one-shot HSE06 on r²SCAN+rVV10 orbitals and geometries run on m-HfO2 (111) slab in vacuum (P21/c, 5 cation layers), pristine surface (remark: not checked against measurements; the k-mesh can miss a band edge) finished: E_vac − E_CBM(bulk) averaged over both faces = 2.34 eV
one-shot HSE06 on r²SCAN+rVV10 orbitals and geometries run on m-Hf0.5Zr0.5O2 (-111) slab in vacuum (P21/c, 2 cation layers), hafnium and zirconium occupying alternate planes, 4 H2O added to each face of the 44 Å² cell (remark: not checked against measurements; some molecules are loosely bound and turn easily; sensitive to the arrangement of H; the k-mesh can miss a band edge) finished: E_vac − E_CBM(bulk) averaged over both faces = 0.73 eV
one-shot HSE06 on r²SCAN+rVV10 orbitals and geometries run on m-ZrO2 (010) slab in vacuum (P21/c, 6 cation layers), -1.5% in-plane biaxial strain, unpassivated (remark: not checked against measurements; the k-mesh can miss a band edge) finished: E_vac − E_CBM(bulk) averaged over both faces = 3.53 eV
one-shot HSE06 on r²SCAN+rVV10 orbitals and geometries run on free-standing rutile (P42/mnm) TiO2(001) slab with 10 cation layers, 2×2 lateral supercell (A = 84 Å²), top and bottom surfaces each carrying 4 HCl (remark: not checked against measurements; sensitive to the arrangement of H; one-shot gaps come out too wide in this compound; the k-mesh can miss a band edge) finished: depth of the conduction band minimum below the vacuum level, averaged over both faces = 4.74 eV, calculated E_g (counting any surface states) = 3.9 eV
r²SCAN+rVV10 run on free-standing (10-11) film of 6 cation layers cut from hexagonal (P-3m1) La2O3, indices based on a 3.9 × 3.9 × 6.1 Å unit cell, bare surfaces (remark: not checked against measurements; the k-mesh can miss a band edge) finished: E_vac − E_CBM(bulk) averaged over both faces = -1.90 eV
one-shot HSE06 on r²SCAN+rVV10 orbitals and geometries run on a free-standing (110) film of 10 cation layers cut from rock salt (Fm-3m) ZnO, bare (remark: not checked against measurements; the k-mesh can miss a band edge) finished: E_vac − E_CBM(bulk) averaged over both faces = 3.84 eV
r²SCAN+rVV10 run on free-standing rutile (P42/mnm) GeO2(101) slab with 7 cation layers, pristine surface (remark: not checked against measurements; the k-mesh can miss a band edge) finished: E_vac − E_CBM(bulk) averaged over both faces = 5.29 eV
one-shot HSE06 on r²SCAN+rVV10 orbitals and geometries run on substrate-free film of 10 cation layers cut parallel to (11-20) from a wurtzite-type GaN crystal (P63mc), -2% in-plane biaxial strain, unpassivated (remark: not checked against measurements; the k-mesh can miss a band edge) finished: E_vac − E_CBM(bulk) averaged over both faces = 3.21 eV
one-shot HSE06 on r²SCAN+rVV10 orbitals and geometries run on a free-standing (0001) film of 8 cation layers cut from layered hexagonal (P63/mmc) AlN, indexed on a 3.3 × 3.3 × 4.1 Å cell, bare (remark: not checked against measurements; the k-mesh can miss a band edge) finished: E_vac − E_CBM(bulk) averaged over both faces = 0.84 eV
one-shot HSE06 on r²SCAN+rVV10 orbitals and geometries run on a free-standing (100) film of 8 cation layers cut from α-PbO2-type (Pbcn) SnO2, indexed on a 4.7 × 5.7 × 5.2 Å cell, bare (remark: not checked against measurements; a one-shot gap may be too wide; the k-mesh can miss a band edge) finished: depth of the conduction band minimum below the vacuum level, averaged over both faces = 6.44 eV, calculated E_g (counting any surface states) = 2.7 eV